First-principles data

With r2SCAN+rVV10, we obtain for the ligand transfer F* + Al(C2H5)3 → C2H5* + AlF(C2H5)2, which hands C2H5 to a top Hf atom (originally bonded to 6 F) on HfF4(100) (1.52 nm² cell) a C-Hf separation at the saddle point (bond formed in the reaction) of 2.21 angstrom, an Al-F separation at the saddle point (bond formed in the reaction) of 1.76 angstrom, an interatomic Al-C distance in the activated complex (bond cleaved by the reaction) of 2.89 angstrom, an interatomic F-Hf distance in the activated complex (bond cleaved by the reaction) of 2.15 angstrom and a lower bound on the imaginary-mode wavenumber of the transition state of 80 cm^-1.